compound & functional & log10 of the contact resistivity in Ω cm² \\
\hline
P for Si in plane 1 (site 6, with 4 Ti and 3 Si as neighbours) at a contact of amorphous Ti0.50Si0.50 on Si, wide sample 4 & a tunnelling model on HSE06+SOC & -9.25 \\
a-Ti₀.₅₀(Si,Ge)0.50/Si₀.₅Ge₀.₅ interface model 4 with Se_Ge in plane 5 (site 3, first shell of 1 Ge and 3 Si) & a tunnelling model on HSE06+SOC & -9.36 \\
Sb substituting for Ge in plane 3 of the Si₀.₅Ge₀.₅/amorphous Ni₀.₅₀(Si,Ge)0.50 interface (site 4, coordinated by 4 Si, sample 2) & a tunnelling model on HSE06+SOC & -9.32 \\
In-for-Si substitution at plane 4, site 1 (4-fold coordinated by Si) in a-Ti₀.₅₀Si₀.₅₀-on-Si contact sample 11 & a tunnelling model on HSE06+SOC & -9.09 \\
amorphous Ti₀.₃₃(Si,Ge)0.67 contact to Si₀.₅Ge₀.₅ with P replacing Ge at film site 3 (neighbors: 4 Ti + 2 Si, sample 3) & a tunnelling model on HSE06+SOC & -9.09 \\
a-Ti₀.₅₀Si₀.₅₀/Si (wide contact sample 8, dopant: S_Si, plane 4, site 6, NN: 4 Si) & a tunnelling model on HSE06+SOC & -9.33 \\
a-Ti₀.₅₀Si₀.₅₀/Si (wide contact sample 3, dopant: Al_Si, plane 4, site 3, NN: 4 Si) & a tunnelling model on HSE06+SOC & -8.58 \\